DFT results

## aqueous cleavage of the Hf-O bond of Hf(OH)3-OAl(OH)2(H2O) (a cluster model of doped or mixed HfO2) by HCl, via initial addition of the incoming ligand to the metal, 1 M etchant as a preformed complex, 3 added explicit waters
r²SCAN-D4/SMD//B3LYP-D4 results
remark: this method missed its lab check; includes the metal's uptake of water; the metal may hold too few waters; forms with a further bridge, which can be much lower, were left out
relative Gibbs energy of the pre-reactive complex (25 °C, separated reactants as zero): -94.3 kJ/mol
ΔG_TS1 relative to the sum of the isolated reactants (Hf–Cl bond making, T = 25 °C): -60.8 kJ/mol
Gibbs free energy of the intermediate (bond intact, new non-water ligand on the metal) relative to the separated reactants at 25 °C: -100.3 kJ/mol
ΔG(isolated reactants → transition state 2) for cleavage of the Hf–O bond at 25 °C: -46.4 kJ/mol
G(product complex) − G(separated reactants) at 25 °C: -92.9 kJ/mol

## C [Fd-3m], K on C's site
DD-RSH-CAM results
zero-phonon transition energy for electron capture by the q = +1 defect: 3.26 eV
Franck–Condon relaxation energy on electron trapping by the +1 charge state: 0.23 eV
avg. phonon energy (e⁻ capture at q = +1): 99 meV
Huang–Rhys factor (lower bound) for electron capture in the +1 charge state: 2.3
classical barrier for electron capture by multiphonon emission at a center of charge +1: 10.02 eV
luminescence peak if a centre of charge +1 captures an electron radiatively: 3.03 eV

## *CHCHCHCCH + *O → *CHCCHCHC + *OH on Ru(101̄1)
RPBE//rev-vdW-DF2 results
remark: not checked against measurements
ΔEr (each adsorbed species calculated separately): 0.19 eV

## amorphous SiO₂ with 4.1 OH/nm², band of the rock of CH3 bonded to Si (the highest in wavenumber of 3 such; 2 modes per cell) at the reacting site after the step O-H* + SiMe3(NMe2) → O-SiMe2(NMe2)* + CH4, cell area 1.5 nm²
r²SCAN+rVV10 results
remark: not checked against measurements; one small patch, and a learned potential made the glass; noisy force constants; the product may have lower forms
out-of-plane IR intensity per cell: 30 km/mol

## LiO₃Ta [R3c, No. 161], LiNbO₃ structure, sheared on the (112̄0) plane in the [11̄00] direction, all other stresses zero
DFT (r2SCAN) results
remark: past the first instability in r2SCAN
elastic strain energy per atom at a shear strain of 17.5%: 82.8 meV atom⁻¹
elastic strain energy per atom at a shear strain of 18.4%: 89.4 meV atom⁻¹
elastic strain energy per atom at a shear strain of 19.2%: 95.7 meV atom⁻¹
elastic strain energy per atom at a shear strain of 21%: 103.9 meV atom⁻¹

## amorphous InGaZnO4 (cooled at 3 K/ps), H atom (neighbours In at 2.02 Å (which has 4 O), In at 2.13 Å (5 O), In at 2.21 Å (5 O); nearest O at 2.83 and 2.85 Å) at an O vacancy holding one H (charge +1; as H on metal; the missing O was bonded to 3 In; nearest metals In at 2.1 Å, In at 2.1 Å, In at 2.2 Å, Zn at 2.9 Å and Ga at 3.4 Å)
HSE06 on r²SCAN geometries results
remark: such values missed their lab check, which had only other elements; a learned potential made the glass
²H quadrupolar coupling constant (C_Q): -0.029 MHz
quadrupolar asymmetry parameter ηQ: 0.48

## biaxially strained (−1.5%) clean Si(001)-(2×1), reaction N (adatom) + Si (top layer) → N (top layer) + Si (adatom) (an adatom's exchange into the top layer), 2.29 nm² surface cell
transition-state theory on r²SCAN+rVV10 results
remark: not checked against measurements
log10 of k in 1/s for the activated step at a temperature of 400 °C: 5.6
log10 of k in 1/s for the activated step at a temperature of 600 °C: 7.3
log10 of k in 1/s for the activated step at a temperature of 800 °C: 8.4
log10 of k in 1/s for the activated step at a temperature of 1000 °C: 9.1

## polar orthorhombic (Pca21) HfO₂ with La on 6.25% of the cation sites and Ta on 6.25% of the cation sites, cell relaxed to zero stress, single Hf₂₈La₂Ta₂O₆₄ SQS, lowest-energy polarization inversion path found with no imposed uniformity, 32 f.u.
HSE06 on r²SCAN+rVV10 geometries results
remark: not checked against measurements; the saddle is unconfirmed
ferroelectric switching energy barrier: 33.6 meV per formula unit

## fluorinated (111) surface of cubic bixbyite In₂O₃, 3.4 F atoms/nm², reaction In* + 3 F* + HBr(g) → In vacancy + InF2Br(g) + HF(g) at a top In atom (originally bonded to 3 O and 3 F), 1.78 nm² surface cell
ωB97M-V//r²SCAN+rVV10 results
remark: r2SCAN+rVV10 missed its lab check on which materials etch
ΔE_rxn per atom removed (overall reaction): 5.77 eV

## otherwise clean Si₀.₅Ge₀.₅(001)-2×1 with its in-plane lattice constant fixed to that of Si (strain −2.0%), reaction CH2* → CH* + H* (decomposition of an adsorbed fragment; the group's H moves to a surface Si atom that is two bonds from its site) bridging the two atoms of one dimer (Si and Si), 2.36 nm² surface cell
rev-vdW-DF2//r²SCAN+rVV10 results
remark: r2SCAN+rVV10 missed its lab check on barriers; one random arrangement of the alloy
forward activation energy: 2.07 eV
backward reaction barrier: 1.73 eV

## HfO₄Zr [Pc, No. 7], F replacing O paired with a H interstitial defect, polar o-phase, (001) planes stacked Hf/Zr/Hf/Zr, q = -2, O site with 2 × d(Zr–O) of 2.04–2.16 Å and 1 × d(Hf–O) of 2.13 Å
DFT (r2SCAN) results
q_Bader(O) for one atom 2.8 Å from the defect center: -1.34 e
q_Bader(Hf) for one atom 2.8 Å from the defect center: 2.60 e
q_Bader(Zr) for one atom 2.9 Å from the defect center: 2.38 e
q_Bader(O) for one atom 2.9 Å from the defect center: -1.31 e
q_Bader(O) for one atom 3.0 Å from the defect center: -1.33 e
q_Bader(O) for one atom 3.2 Å from the defect center: -1.34 e

## layer of (100)-oriented o-Hf₀.₅Zr₀.₅O₂ with an amorphous Al₂O₃ underlayer, O atom (bonded to 1 H at 0.98 Å, 2 Al at 1.86 to 1.97 Å and 1 Zr at 2.69 Å; bonded to the added H; 1.2 Å into the amorphous Al2O3 from the interface) at interstitial H (charge +1; 1.5 Å into the amorphous Al2O3 from the interface) in a stack
PBEsol ΔSCF on HSE06 geometries results
remark: atoms' shifts narrowly missed their lab check; one small model of the interface; the alloy is an ordered stand-in; includes this model's interface dipole
core-level O 1s binding-energy shift (relative to the mean line inside the orthorhombic Hf0.5Zr0.5O2 without the defect): 2.55 eV
initial-state part of the O 1s shift (relative to the mean line inside the orthorhombic Hf0.5Zr0.5O2 without the defect): 1.41 eV
final-state part of the O 1s CLS vs. the mean line in the interior of defect-free o-Hf₀.₅Zr₀.₅O₂: 1.14 eV

## Ca and Ta co-doped wurtzite AlN (33.3% and 16.7% of cation sites, respectively), zero pressure, one Al₂₄Ca₁₆Ta₈N₄₈ SQS, single-domain state
DFT-PBEsol results
remark: the same calculation in r2SCAN+rVV10 missed its lab check; uncertain, as one strain is very soft; functionals disagree widely
piezoelectric strain coefficient d33: 40.1 pm/V

## the reaction MoOCl2* → MoCl2* + O* on Si-terminated Mo3Si(110)
rev-vdW-DF2 results
remark: this method puts whole depositions too far uphill
ΔEr (each adsorbed species calculated separately): 0.06 eV

## stack of α-In2Se3 (fourfold side up), α-In2Se3 (fourfold side down) and α-In2Se3 (fourfold side down) (bottom to top) in AcBbA BcCaB CaAbC stacking, sites labeled bottom to top, uppercase for anions and lowercase for cations
DFT (LDA) results
remark: not checked against measurements
a (constrained to the monolayer lattice constant aML): 3.982 Å

## clean Mo(110) surface, reaction Ta(NMe2)5 → TaC8H23N4* + C2H6N* + H* (in which further bonds part too; Ta(NMe2)5 = pentakis(dimethylamido)tantalum), 10 Pa gas pressure, 1.12 nm² cell
transition-state theory on rev-vdW-DF2//r²SCAN+rVV10 results
remark: this method missed its lab check on sticking probabilities; a lower path may exist; other bonds change too; the adsorbed molecule has a nearly broken bond
log10 of the site-normalized net reaction rate in s⁻¹ at 150 °C, with competing channels neglected: 4.1
log10 of the site-normalized net reaction rate in s⁻¹ at 250 °C, with competing channels neglected: 4.1
log10 of the site-normalized net reaction rate in s⁻¹ at 350 °C, with competing channels neglected: 4.0
log10 of the site-normalized net reaction rate in s⁻¹ at 450 °C, with competing channels neglected: 4.0

## a Si dangling bond (backed by three Si) near the interface of HfO2 on Si(001), 0.7 Å into the Si from interface 2, the lower (001) face of Si against HfO2, total charge 0, reaction: Si• + NH3 → Si-NH2 + H
r²SCAN+rVV10 results
remark: one path at one site in one model; the released atom ends up bonded, not free; more than one step, with one saddle converged; not checked against measurements
transition-state energy, ETS, with the bare neutral dangling bond and NH₃ in the gas phase as the energy zero: 0.09 eV

## third transition state in the aqueous cleavage of the Ge-Si bond of Ge(SiH3)(OH)2-SiH3 (a cluster model of SiGe) by HF with H3O⁺, 3 further explicit waters, etchant at 1 mol/L, its parts already together, associative path; at this point: 2 H transfers
B3LYP-D4/C-PCM results
d(Ge–Si) for the bond to the leaving group: 4.066 Å
imaginary frequency (absolute value): 714 1/cm

## gas-phase reaction Al(CH3)3 + cyclo[OSiH2OSiH2] → Al(OSiH2OSiH2CH3)(CH3)2, second reactant: a molecular model of a siloxane ring of two Si; surface modeled: silica
transition-state theory with Eckart tunneling on PW6B95-D3(BJ)//ωB97X-D3(BJ) results
remark: not checked against measurements; overstated, as the saddle lies below the reactants
log₁₀[k∞(100 °C)/(cm³ molec⁻¹ s⁻¹)]: -9.5
log₁₀[k∞(200 °C)/(cm³ molec⁻¹ s⁻¹)]: -9.5
log₁₀[k∞(300 °C)/(cm³ molec⁻¹ s⁻¹)]: -9.7
log₁₀[k∞(400 °C)/(cm³ molec⁻¹ s⁻¹)]: -10.2

## SiH₂Cl₂ adspecies on the Si termination of NiSi₂(111)
rev-vdW-DF2 results
remark: this method missed its lab check
adsorption energy, with more negative values meaning stronger binding: -0.36 eV
formation energy w.r.t. HCl(g) + SiH₄(g) + H₂(g): -1.95 eV

## otherwise H-covered 4H-SiC(112̄0), reaction H2O(g) → OH* + H* (dissociative adsorption; OH goes to the Si atom and H to the C atom) at two bonded surface atoms (bare Si and bare C), 1.07 nm² surface cell
ωB97M-V//r²SCAN+rVV10 results
remark: not checked against measurements
energy of adsorption before reaction, with negative values for bound states: -1.11 eV
product energy referenced to the separated reactants: -4.08 eV

## anatase TiO₂ co-doped with 1 Pb on Ti and 2 F on O sites per 8 formula units, space group P4̄2m, lowest-energy configuration sampled, fully relaxed at zero pressure, a ≤ b in the parent anatase frame
r²SCAN+rVV10 results
remark: not checked against measurements
a-axis lattice constant: 3.788 Å
b: 3.788 Å
cell parameter along the c axis: 10.560 Å
volume per formula unit: 37.88 Å^3

## Cl-covered m-HfO₂(1̄11) (terminal: 2.3 nm⁻², bridging: 6.9 nm⁻²), reaction Cl* + BuSH → SBu* + HCl (BuSH = butanethiol), 10 Pa gas pressure, 1.31 nm² cell
transition-state theory on HSE06-D3(BJ)//r²SCAN+rVV10 results
remark: r2SCAN+rVV10 missed its lab check on sticking probabilities; includes the strain of a crowded layer
log10 of the site-normalized net reaction rate in s⁻¹ at 150 °C, with competing channels neglected: -14.4
log10 of the site-normalized net reaction rate in s⁻¹ at 250 °C, with competing channels neglected: -12.0
log10 of the site-normalized net reaction rate in s⁻¹ at 350 °C, with competing channels neglected: -10.3
log10 of the site-normalized net reaction rate in s⁻¹ at 450 °C, with competing channels neglected: -9.1

## gaseous FeF2(CO)2, name: dicarbonyldifluoroiron
binary-encounter-Bethe (BEB) theory on Hartree-Fock orbitals with an ωB97M-V threshold results
remark: not checked against measurements; Hartree-Fock's electronic state may differ from DFT's
total electron ionization cross section at 10 eV: 0.00996 Å²
total electron ionization cross section at 12 eV: 0.0547 Å²
total electron ionization cross section at 15 eV: 0.159 Å²
total electron ionization cross section at 20 eV: 1.19 Å²
total electron ionization cross section at 30 eV: 4.08 Å²
total electron ionization cross section at 50 eV: 7.33 Å²